Formula & Symmetry & Method & Phonon cutoff frequency [cm-1] & Highest LO phonon frequency at Γ [cm-1] & Phonon band center [cm-1] & Debye temperature from the first moment of the phonon density of states [K] & Largest phonon band gap [cm-1] & Zero-point energy correction [meV atom⁻¹] \\
\hline
KCu2NbS4 & Ama2 & r2SCAN & 459 & 459 & 196 & 377 & 122 & 36.5 \\
ScVSbO$_{6}$ & #15 & r²SCAN+U & 746 & 746 & 393 & 755 & 0 & 73.2 \\